DFT results

When the 119Sn Mössbauer spectrum of C₈H₁₉N₃O₂SSn₂ (space group #2) is calculated with r2SCAN+rVV10, the average isomer shift relative to CaSnO₃ or SnO₂ is 1.08 mm/s.
When AgGaTeSe (space group #24) is calculated with r2SCAN+rVV10, the hydrostatic pressure coefficient of the energy gap is 54.9 meV/GPa, the calculated derivative of the band gap with respect to ln V is -2.91 eV, the calculated change in the smallest direct energy gap per unit volumetric strain is -2.91 eV and the inverse volume compressibility is 53.0 GPa.